amorphous Si3N4 with 4.3 NH2 and 4.3 NH per nm², H2 adsorbed on a full inhibitor layer of benzenethiol (bound by PhSH + NH2* → C6H5S* + NH3; 3.4 per nm²), 1.16 nm² cell | r²SCAN+rVV10 (remark: one patch of a glass that a learned potential made; the slab has a lower form) | change in the cell's dipole moment on adsorption (positive if its positive end points outward) -0.01 e Å | zero-point correction to the adsorption energy 0.05 eV | harmonic entropy of adsorption (250 °C, 1 bar) -70 J/(mol K)
amorphous Al2O3 with 7.2×10¹⁴ OH/cm², tricarbonyl(trimethylenemethane)ruthenium adsorbed, lateral cell area: 1.11 nm² | r²SCAN+rVV10 (remark: one patch of a glass that a learned potential made; the slab has a lower form) | change in the cell's dipole moment on adsorption (positive if its positive end points outward) 0.16 e Å | zero-point correction to the adsorption energy 0.03 eV | harmonic entropy of adsorption (250 °C, 1 bar) -181 J/(mol K)
bare TiN(100), tris(dimethylamino)(methyl)silane adsorbed, 1.16 nm² cell | r²SCAN+rVV10 | change in the cell's dipole moment on adsorption (positive if its positive end points outward) 0.65 e Å | change in work function on adsorption -1.03 eV | zero-point correction to the adsorption energy 0.11 eV | harmonic entropy of adsorption (250 °C, 1 bar) -253 J/(mol K)
SiOCH, modeled as methylated amorphous SiO2 with 2.8 Si-CH3 and 1.4 OH per nm², SiHCl3 adsorbed, lateral cell area: 1.45 nm² | r²SCAN+rVV10 (remark: one patch of a glass that a learned potential made; the slab may have a lower form) | change in the cell's dipole moment on adsorption (positive if its positive end points outward) -0.04 e Å | zero-point correction to the adsorption energy 0.01 eV | harmonic entropy of adsorption (250 °C, 1 bar) -150 J/(mol K)